Au2ScInS4 (P2221) by r²SCAN → electron effective mass 1.07 m_e